First-principles data

Q: What does optB88-vdW on rev-vdW-DF2 geometries give for an ordered monolayer of the thiol C4H10S (R-SH → RS* + ½ H2, R = butyl) on pristine Mo(110) (remark: not checked against measurements; a small difference, which magnifies errors)?
A: The reaction energy per added molecule (on going from 3.58 to 4.09 per nm², negative if favourable) is -2.4 eV and the reaction energy per added molecule (on going from 4.09 to 4.77 per nm², negative if favourable) is -2.3 eV.

Q: What does r2SCAN+rVV10 on rev-vdW-DF2 geometries give for an ordered monolayer of the thiol C10H5F17S (R-SH → RS* + ½ H2, R = 1H,1H,2H,2H-perfluorodecyl) on pristine Cu(100) (remark: not checked against measurements; without the metal adatoms that real thiolates bind; a small difference, which magnifies errors)?
A: The reaction energy per added molecule (on going from 2.25 to 2.63 per nm², negative if favourable) is -3.2 eV and the reaction energy per added molecule (on going from 2.63 to 3.16 per nm², negative if favourable) is -2.3 eV.

Q: What does rev-vdW-DF2 give for an ordered monolayer of the alkyne C20H38 (R-C≡CH → RCC* + ½ H2, R = octadecyl) on pristine Ru(0001) (remark: not checked against measurements; a small difference, which magnifies errors)?
A: The reaction energy per added molecule (on going from 3.97 to 4.54 per nm², negative if favourable) is -3.1 eV and the reaction energy per added molecule (on going from 4.54 to 5.29 per nm², negative if favourable) is -3.3 eV.

Q: What does r2SCAN+rVV10 on rev-vdW-DF2 geometries give for an ordered monolayer of the phosphonic acid C4H11O3P (R-PO(OH)2 → RPO3H* + H*, R = butyl, H* on a surface anion) on pristine (0001) face of the α polymorph of Al2O3 (remark: not checked against measurements; a small difference, which magnifies errors; at one density or more, protons moved, so the layer isn't quite the equation's product; at one density or more, includes a rearrangement of the surface)?
A: The reaction energy per added molecule (on going from 2.56 to 3.41 per nm², negative if favourable) is -1.6 eV and the reaction energy per added molecule (on going from 3.41 to 5.11 per nm², negative if favourable) is -3.8 eV.

Task: estimate the RPBE//r2SCAN+rVV10 result for an inhibitor layer of trimethylamine (bound by NMe3 → C3H8N* + ½ H2) on clean TiN(100) surface (slab cell with a surface area of 1.78 nm²) (remark: r2SCAN+rVV10 missed its lab check on layers' densities and losses; its electronic state is in doubt; this layer may not form).
Answer: reaction energy per added molecule (from 0 to 0.6 per nm²) 0.84 eV, reaction energy per added molecule (from 0.6 to 1.1 per nm²) 0.82 eV, reaction energy per added molecule (from 1.1 to 1.7 per nm²) 0.84 eV, reaction energy per added molecule (from 1.7 to 2.2 per nm²) 0.84 eV, reaction energy per added molecule (from 2.2 to 2.8 per nm²) 1.15 eV and reaction energy per added molecule (from 2.8 to 3.4 per nm²) 2.15 eV

Task: estimate the r2SCAN+rVV10 on rev-vdW-DF2 geometries result for an ordered monolayer of the thiol C10H5F17S (R-SH → RS* + H*, R = 1H,1H,2H,2H-perfluorodecyl, H* on a surface anion) on unmodified HfO2(001) in the monoclinic phase (remark: not checked against measurements; a small difference, which magnifies errors).
Answer: reaction energy per added molecule (on going from 1.90 to 2.53 per nm², negative if favourable) -2.3 eV and reaction energy per added molecule (on going from 2.53 to 3.79 per nm², negative if favourable) -2.5 eV

Task: estimate the optB88-vdW on rev-vdW-DF2 geometries result for an ordered monolayer of the thiol C2H6S (R-SH → RS* + ½ H2, R = ethyl) on pristine W(110) (remark: not checked against measurements; a small difference, which magnifies errors).
Answer: reaction energy per added molecule (on going from 3.54 to 4.04 per nm², negative if favourable) -2.0 eV and reaction energy per added molecule (on going from 4.04 to 4.72 per nm², negative if favourable) -2.5 eV

Task: estimate the optB88-vdW on rev-vdW-DF2 geometries result for an ordered monolayer of the amine C12H27N (R-NH2 → RNH2*, R = dodecyl) on unmodified ZrO2(-111) in the monoclinic phase (remark: not checked against measurements; a small difference, which magnifies errors).
Answer: reaction energy per added molecule (on going from 2.25 to 4.51 per nm², negative if favourable) -2.0 eV

Task: estimate the rev-vdW-DF2//r2SCAN+rVV10 result for an inhibitor layer of p-toluidine (bound by toluidine + OH* → C7H8N* + H2O) on amorphous SiO2 with 4.1 OH per nm² (1.45 nm² cell) (remark: r2SCAN+rVV10 missed its lab check on layers' densities and losses; one patch of a glass that a learned potential made; the slab has a lower form; this layer may not form).
Answer: reaction energy per added molecule (from 0 to 0.7 per nm²) 0.05 eV, reaction energy per added molecule (from 0.7 to 1.4 per nm²) 0.14 eV, reaction energy per added molecule (from 1.4 to 2.1 per nm²) 0.13 eV and reaction energy per added molecule (from 2.1 to 2.8 per nm²) 0.21 eV

Q: What does rev-vdW-DF2//r2SCAN+rVV10 give for an inhibitor layer of methanethiol (bound by MeSH + NH2* → CH3S* + NH3) on amorphous Si3N4 surface with 4.3 NH2 nm⁻² and 4.3 NH nm⁻² (slab cell with a surface area of 1.16 nm²) (remark: r2SCAN+rVV10 missed its lab check on layers' densities and losses; one patch of a glass that a learned potential made; the slab has a lower form; this layer may not form)?
A: The reaction energy per added molecule (from 0 to 0.9 per nm²) is -0.24 eV, the reaction energy per added molecule (from 0.9 to 1.7 per nm²) is -0.19 eV, the reaction energy per added molecule (from 1.7 to 2.6 per nm²) is -0.12 eV, the reaction energy per added molecule (from 2.6 to 3.4 per nm²) is 0.00 eV and the reaction energy per added molecule (from 3.4 to 4.3 per nm²) is 0.45 eV.

Task: estimate the r2SCAN+rVV10 on rev-vdW-DF2 geometries result for an ordered monolayer of the phosphonic acid C4H11O3P (R-PO(OH)2 → RPO3H* + H*, R = butyl, H* on a surface anion) on bare wurtzite ZnO(10-10) (remark: not checked against measurements; a small difference, which magnifies errors; at one density or more, protons moved, so the layer isn't quite the equation's product).
Answer: reaction energy per added molecule (on going from 2.39 to 2.98 per nm², negative if favourable) -3.4 eV

Q: What does rev-vdW-DF2 give for an ordered monolayer of the amine C4H11N (R-NH2 → RNH2*, R = butyl) on pristine Cu2O(111) (remark: not checked against measurements; a non-stoichiometric surface may be more stable; a small difference, which magnifies errors; at one density or more, not every molecule is bonded to the surface; at one density or more, includes a rearrangement of the surface)?
A: The reaction energy per added molecule (on going from 3.23 to 4.84 per nm², negative if favourable) is -0.8 eV.